Computed values

PBEsol gives HfNb2Mo3N6 (P-62m) a density of states within about 0.4 eV of the Fermi level of 0.350 states/eV per atom, a shear modulus (Hill average) of 199.6 GPa, a Young's modulus (Hill average) of 501.5 GPa, a highest zone-centre vibration of the computed cell of 599.1 cm⁻¹, an energy of mixing from NbMoN2 and HfMoN2 in the P-6m2 structure of -8.751 meV/atom and a Poisson's ratio (Hill average) of 0.256.
PBEsol predicts that a (101)-oriented surface of dicobalt boride (I4/mcm) (t_film = 6.4 Å) has a net moment of 0.77 μB/atom.
r²SCAN+rVV10 gives A15 niobium-germanium (Pm-3n) (remark: doubtful: it includes the strain energy of another functional's geometry) an energy of formation of -0.35 eV/atom.
PBEsol predicts that a (11-20)-oriented surface of niccolite (nickel arsenide) (t_film = 7.3 Å) has a surface energy of 1.17 J/m2.
RPBE gives the point defect Lu_Ca in ordered Sr0.5Ca0.5F2 (P4/mmm) (substituted fraction x = 1/4) (remark: doubtful) a net spin moment of the cell of 0.111 μB and a largest spin moment on one atom of 0.015 μB.
LDA predicts that ordered Sn0.5Ge0.5Sb (I-42d) has a volume of 25.6 Å³/atom.
PBE predicts that a (0001)-oriented slab of thallium (around 14 Å in thickness) has a density of states within about 0.2 eV of the Fermi level of 0.532 states/eV per atom.
LDA gives WTiO4 (I-4m2) a density of states within about 0.2 eV of the Fermi level of 0.290 states/eV per atom.
PBE gives a (010)-oriented surface of TiTaSi2 (Immm) (t_film = 6.8 Å) a surface energy of 1.42 J/m2.
r²SCAN+rVV10 gives Ni2SbTe2 (P63/mmc) a density of states within about 0.4 eV of the Fermi level of 0.483 states/eV per atom.
MACE-MPA-0 (machine-learned potential) predicts that the point defect Cl_Se in ordered MgTe0.25Se0.75 (P-43m) (substituted fraction x = 1/12) has a substitution energy of 0.14 eV.
PBE gives LaNi2Si2 (I4/mmm) a density of states within about 0.2 eV of the Fermi level of 0.733 states/eV per atom.
PBE+D3(BJ) predicts that MoSSe (P63mc) has a lattice constant a of 3.210 Å, a lattice constant c of 12.36 Å, a density of 6.233 g/cm³, a mean distance to the nearest neighbour of 2.443 Å and a mean spacing of the layers of 6.178 Å.
GFN1-xTB (tight binding) predicts that the point defect Mo_W (site 3 of 3) in NbW3Se8 (Pmm2) (substituted fraction x = 1/6) has a density of states within about 0.4 eV of the Fermi level of 0.306 states/eV per atom.
PBE predicts that Zr10Al6O (P-31m) has a lattice constant a of 8.303 Å and a lattice constant c of 5.513 Å.
PBEsol gives the (11-20) surface of Ga2PSb (P3m1) (6.2 Å film) an ionization energy of 4.98 eV.
LDA predicts that the (001) surface of Cd3SSe2 (Immm) (11.8 Å film) has a calculated band gap of 0.00 eV.
LDA predicts that a (11-20)-oriented surface of MgAl2Si2 (P-3m1) (t_film = 4.1 Å) has a calculated band gap of 0.24 eV.
PBE predicts that AlPb (C2/m) has a density of states within about 0.2 eV of the Fermi level of 0.437 states/eV per atom and a mean Fermi velocity of 11.27 10⁵ m/s.
rev-vdW-DF2 predicts that an isolated sheet of GeBi2Se4 (R3m) (N = 2 layers) (remark: doubtful) has a work function of 5.92 eV.
rev-vdW-DF2 predicts that Fe substituting for W in WMoSe3Te (P3m1) (1 in 4) has a calculated gap between filled and empty levels of 0.016 eV.
PBEsol predicts that the point defect Bi_Si in willemite-II silicon nitride (substituted fraction x = 1/12) (remark: doubtful: the moment doesn't fit the electron count, so bands are partly filled on this k-mesh) has a net spin moment of the cell of 0.777 μB and a largest spin moment on one atom of 0.108 μB.
PBEsol predicts that a (11-20)-oriented surface of Tl2TiF6 (P-3m1) (t_film = 11.8 Å) has a mean distance to the nearest neighbour of 2.072 Å, a distance between the film's outermost nuclei of 11.24 Å and a shortest distance between two atoms of 1.818 Å.
PBE predicts that MnGeO3 (R3c) has a largest spin moment on one atom of 3.980 μB. Measurements on MnGeO3 (orthorhombic, Pbca) find an ordered moment of 4.37 μB (for Mn, 1.1 K, Mn I site).